Simulation summary

an isolated Mo adatom at a close-packed step of the Mo(110) surface was studied in transition-state theory on PBEsol with r2SCAN+rVV10's prefactor (remark: the same calculation in r2SCAN+rVV10 missed its lab check on barriers), where its single-path rate of adatom descent at the step via the hopping mechanism at 25 °C equals 2.1e-15 s⁻¹, its single-path rate of adatom descent at the step via the hopping mechanism at 100 °C equals 5.7e-10 s⁻¹, its single-path rate of adatom descent at the step via the hopping mechanism at 250 °C equals 0.00088 s⁻¹ and its single-path rate of adatom descent at the step via the hopping mechanism at 400 °C equals 2.4 s⁻¹.

a single Rh adatom at an A step (with a square microfacet), with Cu in every second site of its edge, of Rh(111) was studied in transition-state theory on r2SCAN+rVV10 with PBEsol's prefactor (remark: this method missed its lab check on barriers; the program warned about an electronic state; the slab's magnetism may be an artefact; the added element's arrangement is assumed), where its single-path rate of adatom descent at the step via the hopping mechanism at 25 °C equals 0.025 s⁻¹, its single-path rate of adatom descent at the step via the hopping mechanism at 100 °C equals 15 s⁻¹, its single-path rate of adatom descent at the step via the hopping mechanism at 250 °C equals 23000 s⁻¹ and its single-path rate of adatom descent at the step via the hopping mechanism at 400 °C equals 1.3e+06 s⁻¹.

Within transition-state theory on RPBE, an isolated Au adatom at the A-type step (square microfacet) of Co(0001) (remark: the same calculation in r2SCAN+rVV10 missed its lab check on barriers) is found to have a single-path rate of adatom descent at the step via the hopping mechanism at 25 °C of 5.4e+06 s⁻¹, a single-path rate of adatom descent at the step via the hopping mechanism at 100 °C of 6.2e+07 s⁻¹, a single-path rate of adatom descent at the step via the hopping mechanism at 250 °C of 1e+09 s⁻¹ and a single-path rate of adatom descent at the step via the hopping mechanism at 400 °C of 4.7e+09 s⁻¹.

a single Cu adatom at a B step (with a triangular microfacet), with Sn in every second site of its edge, of Cu(111) was studied in transition-state theory on r2SCAN+rVV10 (remark: this method missed its lab check on barriers; the adatom is metastable, as it's lower once it enters or rearranges the surface; the added element's arrangement is assumed), where its single-path rate of adatom descent at the step via the hopping mechanism at 25 °C equals 31 s⁻¹, its single-path rate of adatom descent at the step via the hopping mechanism at 100 °C equals 4900 s⁻¹, its single-path rate of adatom descent at the step via the hopping mechanism at 250 °C equals 1.6e+06 s⁻¹ and its single-path rate of adatom descent at the step via the hopping mechanism at 400 °C equals 3.9e+07 s⁻¹.